First-principles data

## V (110)/YOF (0001) stack
r2SCAN+rVV10 results
vertical distance across the interface: 2.21 Å

## Nb in contact with 6H-SiC (000-1)
r2SCAN with HSE06 band edges results
remark: this method failed its lab check
Schottky barrier Φn: 0.24 eV
Schottky barrier Φp: 2.67 eV

## P63/mmc Hf2S(0001) on P21/c MoO2(100)
r2SCAN+rVV10 results
work of separation W_sep: 3.89 J/m²
minimum interfacial distance: 2.07 Å
Φ(Hf2S) − Φ(MoO2): 0.31 eV

## Na (110)/rutile-type TiO2 (110) stack
r2SCAN+rVV10 results
vertical distance across the interface: 1.26 Å

## triclinic HfZrO4 (001) on top of Rh (100)
r2SCAN+rVV10 results
remark: this method missed its lab check
total (electronic + ionic) dielectric constant of the film's bulk phase along the interface normal: 15.5
high-frequency relative permittivity ε∞ of the film's bulk crystal along the interface normal: 4.53

## RhSn2 in contact with β-Ga2O3 (001)
r2SCAN with HSE06 band edges results
remark: this method failed its lab check
Schottky barrier Φn: 0.61 eV
Schottky barrier Φp: 3.57 eV

## Sb (0001)/tetragonal zirconia-type ZrO2 (101) stack
r2SCAN+rVV10 with HSE06 band edges results
Schottky barrier Φn: 1.98 eV

## junction between InSb and Cd0.125Mg0.875Te (substrate: InSb(110))
HSE06 + spin-orbit coupling results
valence band discontinuity ΔEv (positive if higher in InSb): 1.369 eV
computed band gap of InSb: 0.077 eV
computed band gap of Cd0.125Mg0.875Te: 2.610 eV

## AlSb/InAs on GaSb(110)
HSE06 + spin-orbit coupling results
conduction band discontinuity ΔEc (positive if higher in InAs): -1.421 eV
valence band discontinuity ΔEv (positive if higher in AlSb): 0.241 eV
computed band gap of AlSb: 1.433 eV
computed band gap of InAs: 0.253 eV
experiment: the interface of AlSb with InAs: conduction band offset 1.35 eV (AlSb's edge is the higher, InAs Gamma minimum to AlSb X minima), valence band offset 0.13 eV (in size)

## Au2O3 (010)/Gd3GaO6 (110) heterojunction
r2SCAN+rVV10 with HSE06 band edges results
remark: 4f levels left out
valence band discontinuity ΔEv (positive if higher in Au2O3): 0.31 eV
conduction band discontinuity ΔEc (positive if higher in Au2O3): -2.51 eV

## junction between β-Al0.25In0.25Ga1.5O3 and β-Ga2O3 (substrate: β-Al0.25In0.25Ga1.5O3(010))
a dielectric-dependent hybrid + spin-orbit coupling results
conduction band discontinuity ΔEc (positive if higher in β-Ga2O3): -0.024 eV
computed band gap of β-Al0.25In0.25Ga1.5O3: 4.944 eV
computed band gap of β-Ga2O3: 4.925 eV

## Pr0.9Hf0.1O1.55 on InGaAs2
r2SCAN results
remark: a learned potential made the glass; this method failed its lab check
volumetric mass density of the gate dielectric: 6.494 g/cm³
electronic contribution to the insulator's dielectric constant: 4.136

## NbRh3 (110) on top of ZnSiN2 (010)
r2SCAN+rVV10 results
minimum interfacial distance: 2.03 Å
interfacial dipole: -0.95 eV

## Ag (001)/Sr-ended SrHfO3 (101) stack
r2SCAN+rVV10 results
vertical distance across the interface: 2.64 Å

## junction between PbHfO3 and Ba0.5Pb0.5SnO3 (substrate: SrZr0.5Sn0.5O3(001))
a dielectric-dependent hybrid + spin-orbit coupling results
remark: this method failed a lab check: barrier for electrons
conduction band discontinuity ΔEc (positive if higher in Ba0.5Pb0.5SnO3): -1.313 eV

## ZnTe (110)/AlSb (110) heterojunction
HSE06 results
valence band discontinuity ΔEv (positive if higher in ZnTe): -0.45 eV